Task: estimate the PBEsol result for In3As2Sb [Cmc21].
Answer: B<sub>0</sub> 50 GPa